DFT results

Y₂Hf₂O₅Se₂ (space group I4/mmm) by r2SCAN+rVV10 => net spin moment 0.00 Bohr magnetons per atom
hawleyite (cadmium sulphide) by r2SCAN+rVV10 => net spin moment 0.00 Bohr magnetons per atom
WAlSi (space group P3212) by r2SCAN => net spin moment 0.00 Bohr magnetons per atom
SrHfO3 (space group Pnma) by r2SCAN => net spin moment 0.00 Bohr magnetons per atom